Computed values

With r2SCAN+rVV10 + spin-orbit coupling, we obtain for substitutional Mg on the Sn site in freestanding 1T-SnS2 monolayer (remark: such values missed their lab check) a (2-/0) transition level above the valence band of 1.41 eV, a (2-/0) transition level below the conduction band of 0.55 eV and a (0/-2) transition level referenced to vacuum of -5.70 eV.
With r2SCAN-D4//ωB97X-D3(BJ), we obtain for the gas-phase ligand exchange MoH2Cp2 + Al(CH3)3 → MoH(CH3)Cp2 + AlH(CH3)2 (remark: not checked against measurements) a ΔH‡ (298 K, singlet path, vs. separated reactants) of 132.2 kJ/mol.
With transition-state theory on rev-vdW-DF2//r2SCAN+rVV10, we obtain for the etch step (*O)2HfF2 + HCl(g) → (*O)HfClF2···*OH (HCl adding across the Hf-O back bond; once the site has reacted with 1 HF; Hf in place of the reacting Si atom; the site also has a dative bond to *OH) on α-cristobalite SiO2(101) surface with 4.9 single silanols/nm² (simulation box with 1.63 nm² in-plane area) (remark: r2SCAN+rVV10 missed its lab check on barriers) a common logarithm of the rate in s⁻¹ per empty site for crossing the barrier from the gas at 1 Torr and 250 °C of 4.4, a common logarithm of the rate in s⁻¹ per empty site for crossing the barrier from the gas at 1 Torr and 600 °C of 3.8, a log10(k/s⁻¹) for barrier crossing from the adsorbed state at 25 °C of 10.1, a log10(k/s⁻¹) for barrier crossing from the adsorbed state at 250 °C of 11.1 and a log10(k/s⁻¹) for barrier crossing from the adsorbed state at 600 °C of 11.6.
With r²SCAN, we obtain for an In atom (bonded to 5 O; 2.93 Å from the defect) at an O vacancy (charge +2; the missing O was bonded to 2 In and 1 Ga; nearest metals Ga at 1.8 Å, In at 2.5 Å, In at 2.6 Å, In at 2.9 Å and In at 3.4 Å) in amorphous indium-gallium oxide (2:1 In:Ga) (remark: such values missed their lab check, which had only other elements; a learned potential made the glass; includes a lasting rearrangement of the glass) a ¹¹⁵In quadrupole coupling C_Q (eQV_zz/h) of 200 MHz and a η_Q of 0.44.
Calculations on the reaction Ru(C6H6)(chd) → Ru(chd)* + C6H6* (and then C6H6 leaves to the gas; Ru(C6H6)(chd) = (benzene)(1,3-cyclohexadiene)ruthenium) on clean TiN (100) facet (supercell area 1.16 nm², p_gas = 10 Pa) with transition-state theory on optB88-vdW//r2SCAN+rVV10 (remark: r2SCAN+rVV10 missed its lab check on sticking probabilities; a higher saddle may lie on the way) yield a lg(k_rev/s⁻¹), T = 250 °C of 3.1 and a log10 of the reactive uptake coefficient at 250 °C of 0.0.
Calculations on an O atom (bonded to 2 Ga and 1 Zn; 3.06 Å from the defect) at an O vacancy (charge 0; the missing O was bonded to 3 Ga; nearest metals Ga at 1.4 Å, Ga at 1.7 Å, Ga at 1.9 Å, Zn at 3.5 Å and Zn at 3.5 Å) in amorphous multicomponent oxide with In, Ga and Zn cations in a mole ratio of 1:3:2 with r²SCAN (remark: such values missed their lab check; a learned potential made the glass) yield an electric quadrupole coupling constant C_Q of the O-17 nucleus of 6.49 MHz and a η_Q of 0.05.
With scalar-relativistic Hartree-Fock, we obtain for an isolated pair of neutral N and Ba atoms (lowest electronic state found, head-on collision, by centre-of-mass energy) (remark: not checked against measurements) a minimum interatomic separation R_min in a collision at 3 eV of 1.633 angstrom, a minimum interatomic separation R_min in a collision at 10 eV of 1.388 angstrom, a minimum interatomic separation R_min in a collision at 30 eV of 1.171 angstrom, a minimum interatomic separation R_min in a collision at 100 eV of 0.926 angstrom, a minimum interatomic separation R_min in a collision at 300 eV of 0.686 angstrom and a minimum interatomic separation R_min in a collision at 1000 eV of 0.4615 angstrom.
With optB88-vdW//rev-vdW-DF2, we obtain for CH3C(CH2)OH(ads) on Ru(0001) (remark: the same calculation in rev-vdW-DF2 missed its lab check) an adsorption energy ΔE_ads (exothermic negative) of -1.45 eV and a formation energy E_f with respect to gaseous CH4, H2O and H2 of 1.86 eV.
Calculations on the titanium–gallium neutral-atom pair in isolation (most stable electronic state found, E = 0 for the dissociated atoms) with scalar-relativistic CCSD(T) (remark: not checked against measurements) yield an interaction potential at an internuclear distance of 1.2 Å of 40.75 eV, an interaction potential at an internuclear distance of 1.3 Å of 26.71 eV, an interaction potential at an internuclear distance of 1.4 Å of 17.73 eV, an interaction potential at an internuclear distance of 1.5 Å of 11.62 eV, an interaction potential at an internuclear distance of 1.6 Å of 7.536 eV and an interaction potential at an internuclear distance of 1.8 Å of 2.942 eV.
Calculations on the reaction RuO4 → RuO3* + O* at a full inhibitor layer of 2,2,6,6-tetramethyl-3,5-heptanedione (enol) (bound by Hthd → C11H19O2* + ½ H2; 1.3 per nm²), less one molecule per cell, on clean Cu(111) (1.48 nm² of surface per supercell) with r2SCAN+rVV10 (remark: the inhibitors move aside, over an unknown barrier) yield a Bader net atomic charge of the reacting Ru at the saddle point of 1.45 e and a Bader net atomic charge of the reacting O at the saddle point of -1.02 e.
Calculations on the gas-phase ion-pair formation e⁻ + GaMe2(NCO) → GaMe2⁺ + NCO⁻ + e⁻ with B2GP-PLYP-D3(BJ)//ωB97X-D3(BJ) (remark: not checked against measurements) yield an E_th (thermochemical, 0 K) of 7.11 eV.
With ωB97M-V/SMD//B3LYP-D4, we obtain for H3PO4 attack on a Si(OH)2F-OSiH3 cluster representing SiO2 with Si–O bond rupture in aqueous medium (explicit solvation by 3 further H2O, 1 mol dm⁻³ etchant, by an associative mechanism) (remark: this method missed its lab check) a reactant-complex free energy at 25 °C, referenced to the free reactants of 16.4 kJ/mol, a relative Gibbs energy of TS1 (Si-O formation, 25 °C, separated reactants taken as zero) of 37.1 kJ/mol, a ΔG_IM relative to the sum of the isolated reactants (adduct intermediate, T = 25 °C) of 36.0 kJ/mol, a relative Gibbs energy of TS2 (Si-O cleavage and H transfer, 25 °C, separated reactants = 0) of 70.2 kJ/mol and a ΔG of the product complex vs. separated reactants (25 °C) of 25.5 kJ/mol.
With DD-r2SCAN, we obtain for interstitial O in beta-Si3N4 [P63/m] (net spin 1 μB at charge +1 and 0 μB at charge 0, in a metastable form at charge 0) (remark: such values missed their lab check) a FWHM at 0 K of the luminescence from electron capture by a centre of charge +1 of 0.73 eV.
Calculations on an O atom (neighbours Ga at 1.88 Å (which has 4 O), Ga at 1.92 Å (3 O), Zn at 1.98 Å (4 O), Zn at 2.19 Å (4 O); 2.12 Å from the defect) at an O vacancy (charge 0; the missing O was bonded to 1 In, 1 Ga and 1 Zn; nearest metals Ga at 1.5 Å, Zn at 1.8 Å, In at 1.8 Å, In at 3.4 Å and Zn at 3.4 Å) in amorphous InGaZnO4 (cooled at 3 K/ps) with r2SCAN with half a core hole (remark: such values missed their lab check; a learned potential made the glass) yield an O K-edge onset energy relative to that of the same atom in the defect-free cell of -0.93 eV and a centre-of-gravity shift of the O K-edge absorption spectrum with respect to the same atom in the defect-free cell of -0.53 eV.
With r²SCAN, we obtain for substitutional N in diamond (C) (net charge -1 e) (remark: such values missed their lab check) a mean initial-state C 1s binding energy shift of 3 atoms at 1.4 Å from the defect centre, relative to the pristine crystal of 0.02 eV, a C 1s XPS binding energy shift from the pristine host (initial-state approximation, one atom 2.2 Å away from the defect center) of -4.47 eV, a mean initial-state C 1s binding energy shift of 3 atoms at 2.3 Å from the defect centre, relative to the pristine crystal of -0.74 eV, a mean initial-state C 1s binding energy shift of 6 atoms at 2.5 Å from the defect centre, relative to the pristine crystal of -0.56 eV, a mean initial-state C 1s binding energy shift of 2 atoms at 2.7 Å from the defect centre, relative to the pristine crystal of -0.56 eV and a mean initial-state C 1s binding energy shift of 3 atoms at 2.8 Å from the defect centre, relative to the pristine crystal of -1.44 eV.
Calculations on the reaction O-H* + WCl5 → O-WCl4* + HCl at a full inhibitor layer of acetylacetone (enol) (bound by Hacac + OH* → C5H7O2* + H2O; 3.6 per nm²) on non-crystalline Al2O3 with 7.2 surface OH groups per square nanometer (supercell area 1.11 nm², p_gas = 10 Pa) with transition-state theory on rev-vdW-DF2//r2SCAN+rVV10 (remark: not checked against measurements; a surface atom is drawn up, over an unknown barrier; an unconfirmed saddle; one patch of a glass that a learned potential made; the slab has a lower form; with estimated vibrations) yield an Arrhenius activation energy of the surface reaction starting from the adsorbed state at 400 °C of 1.56 eV, a log10 of the first-order rate constant for reaction of the adsorbed species, in s⁻¹, at 400 °C of 0.5, a lg(k_rev/s⁻¹), T = 400 °C of 4.6 and a log10 of the reactive uptake coefficient at 400 °C of -12.3.